First-principles data

We ran PBEsol ΔSCF on r2SCAN+rVV10 geometries on a C atom (bonded to 2 H, C and Zn, and to Al of the surface; C-C 1.54 Å, C-Zn 2.18 Å, C-surface Al 2.13 Å) of intact adsorbed ZnEt2 on bare, unpassivated (0001) surface of the α polymorph of Al2O3 (adsorption density 0.73 nm⁻²) (remark: its lab check passed, but had no case like this; at best metastable, as a reacted form is lower) and found that its C 1s XPS binding energy referred to the vacuum level of the surface before adsorption and calibrated to a single measured peak is 289.80 eV. When a gain peak (mostly the Si-H stretch of SiH bonded to four Si) in the infrared difference spectrum (after less before, reacting groups only, field normal to the surface, 20 cm-1 line width) of the step SiH3CH3(g) → SiH2CH3* + H* (at an adatom and the nearest rest atom (bare Si and bare Si)) on clean Si(111)-2×2 with adatoms (computational cell 1.5 nm² in area) is calculated with r2SCAN+rVV10 (remark: the product may have lower forms), the band position (harmonic approximation) is 2108 cm^-1. We ran r2SCAN+rVV10 on Gd-doped wurtzite Al0.75Sc0.25N with Gd on 8.33% of cation sites (zero pressure, one Al32Sc12Gd4N48 SQS) (remark: not checked against measurements) and found that its cell parameter a is 3.285 Å and its c-axis lattice constant is 5.051 Å. We ran RPBE on r2SCAN geometries on the point defect Ru_i in W (Pm-3n) (remark: not checked against measurements) and found that its solution energy of Ru relative to bulk Ru is 6.45 eV. When Tc on Ga's site in InGaZnO4 (P2/m) (with its cations ordered, in its lowest form at each charge) is calculated with HSE06 (remark: the supercell may bias an open shell's anisotropy; not checked against measurements), the P_min (q = +2, EF at VBM), lowest principal value of the elastic dipole tensor Pij (P > 0 for expansion) is 4.2 eV, the middle eigenvalue of the elastic dipole tensor, charge state +2, EF at the valence band maximum (positive for lattice expansion) is 7.6 eV and the largest elastic dipole eigenvalue at charge +2, Fermi energy at the valence-band maximum (positive if the lattice expands) is 14.9 eV. When the removal of one surface atom as Ni(g) on initially unpassivated NiAl(110) with sulfur adsorbed to an areal density of 13.0 atoms/nm² (periodic surface cell, 0.92 nm² in area) is calculated with RPBE//r2SCAN+rVV10 (remark: not checked against measurements; a rebuilt layer, which a real surface needn't reach; an upper bound; r2SCAN+rVV10's magnetism here may be an artefact), the E_removal (easiest site found, any ligands from the surface) is 4.25 eV. When charge-compensated Ga-doped tetragonal ZrO2 (P42/nmc) with Ga on 6.25% of cation sites and vacancies on 1.56% of O sites (epitaxially strained to the (111) plane of the polar phase at -1% biaxial strain, in its own lowest-energy orientation, single Zr30Ga2O63 SQS) is calculated with r2SCAN+rVV10 (remark: not checked against measurements), the mean electronic dielectric constant is 5.01. When an S atom (bonded to H and C, and to Si of the surface) of intact adsorbed MeSH on surface of dried amorphous SiO2, with exposed Si atoms under strain and 1.4 free OH per square nanometre (adsorption density 0.69 nm⁻²) is calculated with r2SCAN ΔSCF on r2SCAN+rVV10 geometries (remark: not checked against measurements; one small patch, and a learned potential made the glass; the surface is metastable, as it has a lower form), the core-level S 2p3/2 binding-energy shift (relative to S bonded to H and C in gaseous MeSH) is 1.73 eV, the initial-state part of the S 2p3/2 shift (relative to S bonded to H and C in gaseous MeSH) is 2.87 eV and the final-state (screening) part of the S 2p3/2 shift (relative to S bonded to H and C in gaseous MeSH) is -1.14 eV. When a near-interface carbon interstitial in SiO2/4H-SiC(1-100) (amorphous SiO2 side of interface 1, depth 5.7 Å, bound to 1 O and 1 Si in the +2 charge state, 1 O and 2 Si in the -2 state) is calculated with r2SCAN (remark: one site in one model; a metastable level in HSE06; includes a wider rearrangement of the stack; the same calculation in HSE06 missed its lab check), the thermodynamic charge-state transition energy (+1/0) measured from the valence band top of 4H-SiC is 0.08 eV. When the gas-phase reaction AlHCl2 → AlCl2 + H is calculated with optB88-vdW//PBE0-D3(BJ) (remark: not checked against measurements), the reaction enthalpy at 298 K is 339.6 kJ/mol. We ran HSE06 on r2SCAN geometries on an In atom (bonded to 6 O at 2.02 to 2.36 Å) in amorphous In-Ga oxide (In:Ga = 1:2) (defect-free, quenched sample 1) (remark: such values missed their lab check, which had only other elements; a learned potential made the glass) and found that its ¹¹⁵In C_Q is -344 MHz. When the aqueous cleavage of the B-O bond of [B(OH)F2-OSiH3]⁻ (a cluster model of borosilicate glass) by F⁻ (1 M etchant, +3 explicit H2O, dissociative route) is calculated with r2SCAN-D4/SMD//B3LYP-D4 (remark: this method missed its lab check; the change with temperature is unreliable; continuum solvation is poor at so high a charge), the decadic logarithm of the Eyring–Polanyi rate per bond in s⁻¹ at 80 °C with etchant at 1 mol dm⁻³ is -5.2. When Ge (Fd-3m) with P on 1.56% of the Ge sites (6.8×10²⁰ cm⁻³) (periodic array of neutral dopants, at the undoped r2SCAN lattice, no spin-orbit coupling, conduction band edge taken at L) is calculated with HSE06 on r2SCAN geometries (remark: this method missed its lab check; the sampled k-points may miss some valleys), the blue shift of the absorption edge of the undoped host at the same electron concentration in jellium is 0.438 eV, the Drude effective mass of the pure host with as many conduction electrons on a homogeneous positive background is 0.166 m_e and the bare plasma energy of the jellium-doped host at the same electron density is 2.38 eV. We ran r2SCAN+rVV10 on Ni(CO)4 on bare NiSi(010), Miller indices referred to the Pnma cell with b as the short axis (molecularly adsorbed at 0.89 per nm²) (remark: partly dissociated, with a bond stretched by over 18%; the thin slab distorts; the surface is metastable, as it has a lower form; at best metastable, as a reacted form is lower in r2SCAN+rVV10) and found that its surface deformation energy is 0.69 eV, its molecular deformation energy on adsorption is 1.96 eV, its E_int between the deformed adsorbate and surface is -4.42 eV and its dispersion component of the adsorption energy from the nonlocal correlation functional is -0.55 eV. When trisilylamine adsorbed on 4H-SiC(0001), with one H on each top Si atom (molecularly adsorbed at 1.02 per nm²) is calculated with RPBE-D3//r2SCAN+rVV10 (remark: not checked against measurements), the E_ads (negative for stable adsorption) is -0.39 eV. When the reaction In-O + H2O → In-OH + H-O of one molecule with one In-O bond in a-In2O3 (for one 2.02 Å In–O bond chosen for its low-energy transition state, attacked In coordinated by 6 O, leaving O by 3 In, In–O–In angles 98° and 138° to that bond) is calculated with r2SCAN+rVV10 (remark: barely checked against measurements; a learned potential made the glass; other bonds change too; probably about 0.2 eV too low, to judge by coupled cluster on molecules; the search is unsure in glasses with a metal; the attacked bond doesn't fully break), the barrier height ΔE‡ relative to the infinitely separated molecule and glass is 0.05 eV and the E_act with respect to the molecule's most favorable state next to the bond is 0.46 eV.